Crystal, Space group, Functional, Largest single-site spin moment (m_max) [μB]
monoclinic CdNiV3O10, #12, PBE+U, 1.480
trigonal WVSeTe3, #156, GGA-PBE, 1.277